* F transfer to the surface (MoF6* → MoF5* + F*) on the Si-terminated Mo3Si(110) slab with a preadsorbed I layer of 5.2 atoms nm⁻², slab cell with a surface area of 1.35 nm²: harmonic transition-state theory on RPBE//rev-vdW-DF2 (remark: any barrier to entering the layer is left out; may be too fast, as any rise to the separated fragments isn't counted) common logarithm of the reaction probability per surface collision from the gas phase at 300 °C, layer blocking not included -1.5
* adsorbed cyclo-CH2CH2CH2CHCHCH on hexagonal MoSi2(10-11) with Si termination: r²SCAN+rVV10//rev-vdW-DF2 (remark: the same calculation in rev-vdW-DF2 missed its lab check) formation energy ΔEf with respect to gaseous CH4 and H2 5.44 eV
* ordered Hf0.5Zr0.5O2 (Pc), scandium–hydrogen complex (Sc_Hf–H_i), polar orthorhombic phase, Hf and Zr in alternate (001) planes, charge 0, atom: O with 1 H at 0.97 Å, 1 Sc at 2.17 Å, 1 Hf at 2.24 Å and 1 Zr at 2.31 Å, 1.0 Å from the defect: r²SCAN ΔSCF (remark: such values missed their lab check) O 1s core-level shift relative to the same site in the perfect crystal 2.12 eV, O 1s BE shift referenced to the mean over O sites in the pristine host 1.89 eV, initial-state O 1s binding-energy shift with respect to the corresponding site in the pristine crystal 1.40 eV, core-hole screening component of the oxygen 1s XPS chemical shift vs. the same crystallographic site in the defect-free crystal 0.72 eV
* P21/c ZrO2 with 12.5% of the cations replaced by Pr, charge-balanced by O vacancies at 3.12% site concentration, 0 GPa, Zr28Pr4O62 quasirandom supercell, single configuration: HSE06 on r²SCAN+rVV10 geometries (remark: not checked against measurements; the polar phase is strongly distorted; 4f levels left out) highest occupied level relative to that of the polar Pca2_1 phase, aligned at the anions -0.11 eV, lowest unoccupied level relative to that of the polar Pca21 phase, aligned at the anions -0.20 eV
* amorphous In-Ga-Zn oxide (In:Ga:Zn = 3:1:1), O atom (bonded to 2 In and 1 Ga at 1.78 to 2.18 Å), defect-free, quenched sample 5: LAK on r²SCAN geometries (remark: such values missed their lab check; a learned potential made the glass) ¹⁷O C_Q 4.07 MHz
* Ga2O3 (amorphous), O atom (neighbours Ga at 1.89 Å (which has 4 O), Ga at 1.93 Å (4 O), Ga at 1.98 Å (4 O); 2.02 Å from the defect) at an O vacancy (charge +2; the missing O was bonded to 3 Ga; nearest metals Ga at 2.3 Å, Ga at 2.3 Å, Ga at 2.5 Å, Ga at 3.1 Å and Ga at 3.1 Å): r2SCAN meta-GGA (remark: such values missed their lab check; a learned potential made the glass) ¹⁷O C_Q 5.15 MHz, asymmetry parameter η of the electric field gradient tensor 0.60
* AlN (aluminium nitride), hafnium–nitrogen complex (Hf_Al–N_i), charge +1, spin 1/2, about C1 symmetry, nucleus: Al with 4 N at 1.80 to 1.86 Å, 1.8 Å from the atom with the most spin: HSE06 hybrid DFT e²qQ/h of ²⁷Al 5.93 MHz, ηQ 0.32, spin density integrated over the atom's Voronoi cell 0.008 electrons, PAW-sphere s spin population of the atom -0.001 electrons, p-orbital spin population in the atom's PAW sphere -0.002 electrons, Nd↑ − Nd↓ in the atom's PAW sphere 0.005 electrons
* amorphous oxide of In and Zn in the atomic ratio 1:2, O atom (neighbours Zn at 1.97 Å (which has 4 O), Zn at 1.97 Å (5 O), In at 2.16 Å (5 O), In at 2.21 Å (5 O); 3.61 Å from the defect) at an O vacancy (charge +2; the missing O was bonded to 2 In and 2 Zn; nearest metals Zn at 2.1 Å, Zn at 2.3 Å, In at 2.4 Å, In at 2.4 Å and Zn at 2.8 Å): HSE06 on r²SCAN geometries (remark: such values missed their lab check; a learned potential made the glass; includes a lasting rearrangement of the glass) ¹⁷O C_Q 1.94 MHz, asymmetry parameter η of the electric field gradient tensor 0.63